First-principles data

compound	space group	case	theory	DOS within ~0.4 eV of EF [states/eV per atom]
α-Ta2C	P-3m1	neutral C interstitial, under -1.5% of biaxial strain in the (0001) plane, 27-atom cell	PBEsol	0.272
ordered SnSi1.5Ge0.5C2	Cm	neutral germanium antisite on the silicon site (site 2 of 3), 30-atom cell	PBE	0.164